Computed values

Compound, Case, Functional, Remark, Free-to-bound emission linewidth at 0 K (hole capture in charge state -1) [eV]
monoclinic HfO2, "Zr on the Hf site (ZrHf), N↑ − N↓ equivalent to 0 μB at q = 0 and 1 μB at q = -1", HISS, the host also self-traps holes; such values missed their lab check, 0.57